| crystal | system | functional | remark | result |
|---|---|---|---|---|
| bare amorphous InGaZnO4 | reaction ZrCl4 → ZrCl3* + Cl* (dissociative adsorption), 1.16 nm² cell | r2SCAN+rVV10 | one patch of a glass that a learned potential made; charges from the smooth valence density | q_Bader of the atoms that came from the gas, at the transition state 0.01 e; total Bader charge of the atoms that came from the gas, with the products adsorbed 0.04 e |
| bare In0.5Ga0.5As(110) | etch step CH2F2(g) → CH2F (on 1 As) + F (on 1 Ga) (CH2F2 breaking its C-F bond), 1.46 nm² cell | r2SCAN+rVV10 | the alloy is an ordered stand-in; charges from the smooth valence density | Σq_Bader (gas-derived atoms, TS) -0.24 e; total Bader charge of the gas-derived atoms in the adsorbed product state -0.93 e |
| amorphous SiO2 with 4.1 OH per nm² | etch step (*O)3SiF + HBr(g) → (*O)2SiBrF + *OH (HBr breaking the Si-O back bond), at the Si that starts bonded to F at 1.58, O at 1.60, O at 1.61 and O at 1.63 Å, whose 1.63 Å bond breaks, 1.45 nm² cell | r2SCAN+rVV10 | one patch of a glass that a learned potential made; one site of one small amorphous model; the reference surface relaxed to a lower form; the surface is metastable, as it has a lower form; charges from the smooth valence density | Σq_Bader (gas-derived atoms, TS) 0.04 e; total Bader charge of the gas-derived atoms in the adsorbed product state 0.01 e |
| bare (001) surface of monoclinic ZrO2 | etch step CH3F(g) → CH3 (on 1 O) + F (on 2 Zr) (CH3F breaking its C-F bond), simulation cell of 1.07 nm² | r2SCAN+rVV10 | the surface is metastable, as it has a lower form; charges from the smooth valence density | Σq_Bader (gas-derived atoms, TS) -0.13 e; total Bader charge of the gas-derived atoms in the adsorbed product state -0.22 e |